Compound	Case	Theory	Remark	Result
amorphous phase of InGaZnO4 (3 K/ps quench)	Ga atom (bonded to 4 O at 1.81 to 1.85 Å), undefected host, quenched structure no. 4	r2SCAN	such values missed their lab check; a learned potential made the glass	⁷¹Ga quadrupolar coupling constant C_Q 27.4 MHz; quadrupolar asymmetry 0.46
MeSO3H adsorbed on amorphous SiO2 with 4.1 OH per nm²	adsorbed without dissociation, 0.69/nm²	r2SCAN+rVV10	distant slab atoms move, so it may depend on the cell's size; one small patch, and a learned potential made the glass; the surface is metastable, as it has a lower form	total Bader charge summed over the adsorbate atoms, net of nuclear charge -0.02 e; change in vacuum level on adsorption 0.32 eV